First-principles data

1. monoclinic VMnB8 (110) in P2/m, #10, 4.9 Å thick: DFT (PBE) (remark: doubtful) mean distance to the nearest neighbour 1.736 Å, distance between the film's outermost nuclei 3.188 Å, shortest distance between two atoms 1.639 Å
2. orthorhombic CoNiSi2 (010) in Pmc2_1, #26, 5.8 Å thick: DFT-LDA density of states within about 0.2 eV of the Fermi level 0.781 states/eV per atom
3. hexagonal InTe (indium monotelluride) in P6_3/mmc, #194, Pb at the In position, doped at 1 in 16, biaxially strained by -1.2% in the (0001) plane: PBE+D3(BJ) lattice constant a 4.258 Å, lattice constant c 17.83 Å, mean distance from the doped site to its 4 nearest neighbours 2.988 Å, change in volume per atom 0.217 %
4. orthorhombic platinum silicide (001), 12.0 Å thick: PW91 work function 4.6 eV [experiment: PtSi (Pnma): work function = 5.4 eV (300 K)]
5. CsKBr2 in P-3m1, (11-20) surface, 4.7 Å film: HSE06@PBE electron affinity 1.6 eV
6. cubic ZnTe (zinc telluride) in F-43m, #216: DFT (PBEsol) lattice constant a 6.069 Å, density 5.735 g/cm³, mean distance to the nearest neighbour 2.628 Å, mean distance from Zn to its 4 nearest neighbours 2.628 Å [experiment: a = 6.104 Å (cubic, 300 K), density = 5.636 g/cm³ (cubic, single crystal, 298 K)]
7. rhombohedral K4ZnAs2 in R-3m, #166, neutral K-site vacancy (9-fold site), supercell size: 28 atoms: DFT (PBE) mean outward shift of the defect site's first shell of neighbours -0.069 Å, largest shift of a host atom 0.367 Å
8. In2Al2N3P in Pmm2, Ge substituting for N (site 1 of 3), 16.7% Ge: r2SCAN meta-GGA density of states within about 0.4 eV of the Fermi level 0.251 states/eV per atom
9. YBiI6 in R3, sheet, 1 layer: PBE+D3(BJ) formation energy -1.2 eV/atom
10. monoclinic Ge3Bi2Te6 in Cm, #8, neutral Ge-site vacancy (site 2 of 3), supercell size: 33 atoms: rVV10 mean outward shift of the defect site's first shell of neighbours -0.049 Å, largest shift of a host atom 0.199 Å
11. CuPt-ordered InGaAs2 (11-20), 6.2 Å thick: PBE+D3(BJ) (remark: doubtful: it includes the strain energy of another functional's geometry) surface energy 0.7 J/m2
12. tetragonal InGaBi2 (001) in P4_2/nmc, #137, 14.8 Å thick: PW91 (remark: doubtful) density of states within about 0.2 eV of the Fermi level 0.356 states/eV per atom